{"compound": "cubic indium oxide", "system": "fluorine at an interstitial site neighboring gallium replacing indium, charge 0, spin 1/2, on the In site with 6 O at a mean 2.18 Å, about C1 symmetry, nucleus: Ga with 6 O at 1.93 to 2.12 Å, part of the defect, 1.95 Å from the atom with the most spin", "method": "DFT-HSE06", "remark": "the isotropic part lacks core polarization", "⁶⁹Ga A-tensor eigenvalue of least magnitude [MHz]": -88.5, "⁶⁹Ga A-tensor eigenvalue of intermediate magnitude [MHz]": -89.5, "⁶⁹Ga A-tensor eigenvalue of largest magnitude [MHz]": -92.2}
{"compound": "GaN (gallium nitride)", "system": "silver at an interstitial site, charge +2, spin 1/2, about Cs symmetry, nucleus: Ga with 4 N at 1.90 to 1.95 Å, 1.9 Å from the atom with the most spin", "method": "DFT-HSE06", "remark": "the isotropic part lacks core polarization", "⁶⁹Ga A-tensor eigenvalue of least magnitude [MHz]": -80.4, "⁶⁹Ga A-tensor eigenvalue of intermediate magnitude [MHz]": -81.8, "⁶⁹Ga A-tensor eigenvalue of largest magnitude [MHz]": -83.6}
{"compound": "zinc-blende GaAs", "space_group": "F-43m", "system": "Pd on Ga's site, charge -1, spin 1, about C3v symmetry, nucleus: Ga with 4 As at 2.42 to 2.46 Å, 4.09 Å from the atom with the most spin, mean of 3 alike", "method": "DFT-HSE06", "remark": "the ground state is unsure; sensitive to the k-mesh; rough, as it's sensitive to the k-mesh; the isotropic part lacks core polarization", "⁶⁹Ga A-tensor eigenvalue of least magnitude [MHz]": -14.5, "⁶⁹Ga A-tensor eigenvalue of intermediate magnitude [MHz]": -14.6, "⁶⁹Ga A-tensor eigenvalue of largest magnitude [MHz]": -15.2}
{"compound": "InGaZnO4", "space_group": "P2/m", "system": "N on O's site next to W on In's site, Ga and Zn ordered in rows, charge +1, spin 1/2, on the In site with 6 O at a mean 2.19 Å and the O site with 1 Ga and 3 In at a mean 2.15 Å, about Cs symmetry, nucleus: Ga with 4 O at 1.88 to 2.08 Å and 1 N at 2.04 Å, 3.48 Å from the atom with the most spin", "method": "DFT-HSE06", "remark": "sensitive to the k-mesh; rough, as it's sensitive to the k-mesh; the isotropic part lacks core polarization", "⁶⁹Ga A-tensor eigenvalue of least magnitude [MHz]": 1.57, "⁶⁹Ga A-tensor eigenvalue of intermediate magnitude [MHz]": 3.28, "⁶⁹Ga A-tensor eigenvalue of largest magnitude [MHz]": 3.56}
{"compound": "β-gallium oxide", "space_group": "C2/m", "system": "zirconium replacing gallium neighboring lithium replacing gallium, charge 0, spin 1/2, on the Ga site with 4 O at a mean 1.84 Å and the Ga site with 6 O at a mean 2.00 Å, about C1 symmetry, nucleus: Ga with 4 O at 1.81 to 1.89 Å, 1.89 Å from the atom with the most spin", "method": "DFT-HSE06", "remark": "the isotropic part lacks core polarization", "⁶⁹Ga A-tensor eigenvalue of least magnitude [MHz]": -78.6, "⁶⁹Ga A-tensor eigenvalue of intermediate magnitude [MHz]": -81.7, "⁶⁹Ga A-tensor eigenvalue of largest magnitude [MHz]": -83.7}
{"compound": "GaP (gallium phosphide)", "system": "osmium replacing gallium, charge 0, spin 1/2, about C3v symmetry, nucleus: Ga with 4 P at 2.36 to 2.37 Å, 3.93 Å from the atom with the most spin, mean of 3 alike", "method": "DFT-HSE06", "remark": "the isotropic part lacks core polarization", "⁶⁹Ga A-tensor eigenvalue of least magnitude [MHz]": 186, "⁶⁹Ga A-tensor eigenvalue of intermediate magnitude [MHz]": 188, "⁶⁹Ga A-tensor eigenvalue of largest magnitude [MHz]": 215}